Within r²SCAN+SOC, a neutral H interstitial in Sc2PAs (P4/mmm) (32-atom cell) is found to have a density of states within about 0.4 eV of the Fermi level of 0.138 states/eV per atom. A nickel atom occupying a gold lattice site (site 2 of 4) in Au$_9$AgIn$_2$ (P4/mmm, tetragonal) (site fraction 1/18) was studied in DFT (r2SCAN), where its density of states within about 0.4 eV of the Fermi level equals 0.326 states/eV per atom. PtPd$_8$Sn$_2$ (Immm, orthorhombic) was studied in DFT-LDA, where its density of states within about 0.4 eV of the Fermi level equals 0.617 states/eV per atom. Neutral antisite aluminum on the gold sublattice in ZrAuAl$_2$ (P4/mmm, tetragonal) (cell size N$_{atoms}$ = 32) was studied in DFT (r2SCAN), where its density of states within about 0.4 eV of the Fermi level equals 0.348 states/eV per atom. Y3Sc2GaSe6 (Cm) was studied in hybrid DFT (HSE06), where its density of states within about 0.4 eV of the Fermi level equals 0.392 states/eV per atom, its highest zone-centre vibration of the computed cell equals 229.7 cm⁻¹ and its energy of mixing from YScSe2 and YGaSe2 in the R3m structure equals 26.81 meV/atom. A neutral O interstitial in NiCu15 (P-6m2) (48-atom cell) was studied in DFT (PBEsol), where its density of states within about 0.4 eV of the Fermi level equals 0.359 states/eV per atom. Within DFT (PBEsol), W substituting for Hf in HfZrNbN3 (P-6m2) (1 in 8) is found to have a density of states within about 0.4 eV of the Fermi level of 0.286 states/eV per atom. The neutral palladium vacancy (12-fold site) in Pd$_3$Ge (I4/mcm, tetragonal) (cell size N$_{atoms}$ = 32) was studied in DFT (PBEsol), where its density of states within about 0.4 eV of the Fermi level equals 0.350 states/eV per atom. A rhenium atom occupying a hafnium lattice site in rock-salt HfN (Fm-3m, cubic) (site fraction 1/16) was studied in DFT (r2SCAN), where its density of states within about 0.4 eV of the Fermi level equals 0.301 states/eV per atom. Sr$_3$Zn$_3$SiGe$_2$ (R32, rhombohedral) was studied in optPBE-vdW, where its density of states within about 0.4 eV of the Fermi level equals 0.362 states/eV per atom and its energy of mixing from SrZnSi and SrZnGe in the P-6m2 structure equals -0.090 meV/atom. A nickel atom occupying a rhodium lattice site in Nb$_2$IrRh (P4/mmm, tetragonal) (25% Ni-doped) was studied in r²SCAN+SOC, where its density of states within about 0.4 eV of the Fermi level equals 0.786 states/eV per atom. LaCu$_2$Ga$_3$ (P6/mmm, hexagonal) was studied in DFT (PBEsol), where its density of states within about 0.4 eV of the Fermi level equals 0.329 states/eV per atom. An arsenic atom occupying a bismuth lattice site (site 1 of 3) in La$_6$SbBi$_5$ (C2/m, monoclinic) (site fraction 1/15) was studied in hybrid DFT (HSE06), where its density of states within about 0.4 eV of the Fermi level equals 0.112 states/eV per atom. Within BEEF-vdW, neutral antisite indium on the gold sublattice (site 2 of 3) in Au$_5$In (P2/m, monoclinic) (cell size N$_{atoms}$ = 36) is found to have a density of states within about 0.4 eV of the Fermi level of 0.290 states/eV per atom. The neutral carbon vacancy (site 3 of 4) in Zr$_7$TaC$_4$N$_4$ (Pm, monoclinic) (cell size N$_{atoms}$ = 32) was studied in TM, where its density of states within about 0.4 eV of the Fermi level equals 0.309 states/eV per atom. Within r²SCAN+rVV10, a copper atom occupying a nickel lattice site in HfNi$_2$Si$_2$ (I4/mmm, tetragonal) (25% Cu-doped) is found to have a density of states within about 0.4 eV of the Fermi level of 0.412 states/eV per atom.